Calculated properties

When the band of the bend of CH bonded to two C and Ru (the 3rd highest in wavenumber of 3 such; 5 modes per cell) at the reacting site before the step O-H* + O-Ru(EtCp)* → (O)2Ru* + EtCpH (earlier: Ru(EtCp)(dmpd) binds at O-H and loses dmpd as Hdmpd; dmpd = 2,4-dimethylpentadienyl) on amorphous SiO2 with 4.1 OH per nm² (1.5 nm² cell) is calculated with r2SCAN+rVV10 (remark: such values missed their lab check in r2SCAN+rVV10; one small patch, and a learned potential made the glass), the harmonic wavenumber of the band's lowest mode is 839 cm-1 and the harmonic wavenumber of the band's highest mode is 914 cm-1. We ran DFT (PBEsol) on the band of the antisymmetric C-H stretch of CH3 bonded to C (4 modes per cell) at the reacting site before the step O-AlMe(OiPr)* + H2O → O-Al(OH)(OiPr)* + CH4 (earlier: AlMe2(OiPr) monomer binds at O-H and loses Me as CH4) on amorphous InGaZnO4 with 6.9 OH per nm² (1.2 nm² cell) (remark: not checked against measurements; one small patch, and a learned potential made the glass; rough, from few k-points) and found that its infrared intensity (per cell, summed over both in-plane directions) is 40 km/mol. When the Al(CH3)2Cl adsorbate on the RhAl(110) slab with mixed Al–Rh termination and a pre-existing Al adlayer of 15.8 atoms/nm² (1.01 nm² cell) is calculated with r2SCAN+rVV10//rev-vdW-DF2 (remark: the same calculation in rev-vdW-DF2 missed its lab check on clean surfaces), the adsorption energy (negative if bound) is -1.31 eV and the change in adsorption energy from the clean surface (positive if weaker) is 0.55 eV. When the tetragonal polymorph of HfO2 (P42/nmc) with 3.12% of its cation sites taken by Si and 3.12% by Ti (stress-free, one quasi-random Hf30SiTiO64 cell) is calculated with HSE06 on r2SCAN+rVV10 geometries (remark: not checked against measurements; the tetragonal cell is distorted, and is tetragonal only on average), the highest filled level relative to the polar Pca21 phase's (aligned at the anions) is -0.10 eV and the lowest empty level relative to the polar Pca21 phase's (aligned at the anions) is 0.34 eV. When the Os_Si defect in beta-Si3N4 (charge +1, spin 1/2, about Cs symmetry, nucleus: N with 2 Si at 1.74 to 1.76 Å and 1 Os at 1.84 Å, 1.84 Å from the atom with the most spin) is calculated with r2SCAN on HSE06 geometries, the quadrupole coupling eQVzz/h of ¹⁴N is 1.28 MHz and the net spin on the atom (in its Voronoi cell) is 0.013 electrons. We ran r2SCAN with semicore states on a Zn atom (bonded to 4 O at 1.97 to 2.03 Å) in a-InGaZnO (In:Ga:Zn = 5:1:6) (defect-free, quenched sample 6) (remark: such values missed their lab check; a learned potential made the glass) and found that its quadrupole coupling C_Q of ⁶⁷Zn is -8.8 MHz. We ran harmonic transition-state theory on rev-vdW-DF2 on silicon-assisted abstraction MoBr4* + Si* → MoBr3* + SiBr* on Mo(110) precovered with 10.7 Si per nm² (1.12 nm² cell) (remark: this method missed its lab check on clean surfaces' barriers; an adsorbed state may be short-lived; may be too fast, as any rise to the separated fragments isn't counted) and found that its log10 of the forward rate constant in s⁻¹ (200 °C, per site at unit coverages) is 8.4, its log10 of the forward rate constant in s⁻¹ (300 °C, per site at unit coverages) is 9.0 and its log10 of the forward rate constant in s⁻¹ (400 °C, per site at unit coverages) is 9.5. When a C atom (bonded to 3 H and Si; one of 3 alike) of intact adsorbed SiMe3Cl on clean (001)-oriented monoclinic HfO2 surface (coverage 0.95 per nm²) is calculated with HSE06 ΔSCF on r2SCAN+rVV10 geometries (remark: its lab check passed, but had no case like this; the surface is metastable, as it has a lower form; at best metastable, as a reacted form is lower; a bond of the surface opens), the core-level C 1s binding energy (from the vacuum level of the adsorbate-free surface, calibrated to one measured line) is 290.41 eV. When the reaction In(CH3COO)* + 2 F* → In vacancy + InF2(CH3COO)(g) at a top In atom (originally bonded to 3 O and 3 F) on fluorinated bixbyite In2O3(111), with 3.4 F per nm² (1.78 nm² cell) is calculated with RPBE//r2SCAN+rVV10 (remark: not checked against measurements; a state may be metastable), the desorption energy of the etch product is 2.97 eV. We ran DFT (PBEsol) on P substituting for Ni at the coincidence interface of Si-terminated NiSi2(111) with O-terminated α-quartz SiO2(0001) (one solute atom per 0.88 nm², matched at 7:4 surface cells, rotated by 19.1°, SiO2 strained by 2.4% and 2.4%) (remark: not checked against measurements; an idealized interface, with no sites tried inside the SiO2; the partner has distorted; may depend strongly on the coverage; the solute relaxes over 1 Å off that site) and found that its segregation energy from a substitutional site in bulk NiSi2 (negative if bound) (most stable site) is -1.99 eV. We ran DD-r2SCAN on the Bi_Y defect in bixbyite Y2O3 (on the Y site with 6 O neighbours at a mean 2.28 Å, net spin 1 μB at charge -3 and 0 μB at charge -4) (remark: one charge is never the lowest (negative U); it has rearranged away from the named sites; the same atoms are lower as another defect) and found that its mass-weighted displacement ΔQ between the charge states (-3/-4) is 3.29 amu^½ Å and its largest displacement of an atom between the charge states (-3/-4) is 0.26 Å. When N_O near the a-HfO2/a-SiO2 interface (1.3 Å into the amorphous HfO2 from interface 1, at a site bonded to 3 Hf) is calculated with hybrid DFT (HSE06) (remark: one site in one model; a metastable level; includes a wider rearrangement of the stack; an unsure charge correction; this method missed its lab check), the transition level above valence band of amorphous HfO2 (+3/+2) is 1.27 eV, the transition level below conduction band of amorphous HfO2 (+3/+2) is 4.29 eV, the transition level above valence band of amorphous SiO2 (+3/+2) is 2.08 eV and the transition level below conduction band of amorphous SiO2 (+3/+2) is 5.39 eV.